1. F on O's site in amorphous InGaZnO4 (cooled at 270 K/ps), at an O site originally bonded to Ga at 1.90 Å, Ga at 2.04 Å, In at 2.12 Å, In at 2.30 Å, Fermi level at the conduction band minimum, against ½F2 and ½O2: HISS (remark: a learned potential made the glass; not checked against measurements; one site in one model) E_form, charge state +1 -0.53 eV, E_form, charge state -1 0.87 eV
2. SiOCH, modeled as methylated amorphous SiO2 with 2.8 Si-CH3 and 1.4 OH per nm², reaction Ru(tmm)(CO)3 → Ru(tmm)(CO)2* + CO (Ru(tmm)(CO)3 = tricarbonyl(trimethylenemethane)ruthenium) at a full inhibitor layer of butyl(dimethylamino)dimethylsilane (bound by SiMe2(nBu)(NMe2) + H* → SiC6H15* + C2H7N; 0.7 per nm²), 1.45 nm² cell: HSE06-D3(BJ)//r2SCAN+rVV10 (remark: not checked against measurements; from a constrained structure, not a true saddle; one patch of a glass that a learned potential made; the slab may have a lower form) ΔE_TS (vs. separated reactants) 1.32 eV, transition-state energy relative to the adsorbed state 1.99 eV, inhibitor-induced shift in transition-state energy (inhibited minus uninhibited surface, each at its best site) 0.16 eV